tetragonal Hf-Fe-Rh compound Hf3FeRh2(101) surface (P4/mmm), t_film = 11.9 Å by DFT-HSE06 → electronic density of states near the Fermi level (within about 0.2 eV) 0.414 states/eV per atom, spin polarization near E_F 13.38 %, largest atomic spin magnetic moment 2.425 Bohr magnetons
trigonal Ta2Sn2S7Se (P3m1), neutral antisite Ta on the Sn sublattice (Ta_Sn) (site 2 of 2), 48-atom supercell by TASK → electronic density of states near the Fermi level (within about 0.4 eV) 0.326 states/eV per atom
tetragonal Mg-Zr-Zn compound MgZr5Zn4(101) surface (P4/mmm), t_film = 13.0 Å by DFT-PBEsol → surface formation energy 1.79 J/m^2
tetragonal PrBi2O4I (P4/mmm), neutral vacant O site (Va_O), 32 atoms per supercell, pure elements as reference by MACE-MPA-0 (machine-learned potential) → formation enthalpy 3.51 eV
Ru2ZnAl3 (P4/mmm), (101) surface, 5.8 Å film by HISS+SOC → E_vac − E_F 3.92 eV
trigonal Zn4Ge4Te3Se (P3m1) by vdW-DF3-opt2 → computed band gap 0.00 eV
SrCa4O5 (C2/m) by SevenNet-0 (machine-learned potential) → lowest zone-center optical phonon frequency (negative if imaginary) 124.1 1/cm
rhombohedral Pb2Sn2S3Se (R-3m) by SevenNet-0 (machine-learned potential) → heat of formation -0.48 eV per atom
monoclinic FeSeS(010) surface (P2_1/c), t_film = 8.3 Å by TASK → IP 4.65 eV
CaMgP2Se6, neutral vacant Se site (Va_Se) in a sheet, 30-atom supercell by DFT-PBEsol → thickness between the outermost atoms 3.612 Å, maximum host-atom displacement Δr_max 0.486 Å
hexagonal Ta-Fe-Co compound Ta2Fe3Co (P6_3/mmc) by MACE-MPA-0 (machine-learned potential) → mean atomic volume 13.0 Å³/atom
SrSiAs2 (I-42d), (110) surface, 10.1 Å film by GW (G0W0 from r2SCAN) → computed direct gap E_g,dir 2.587 eV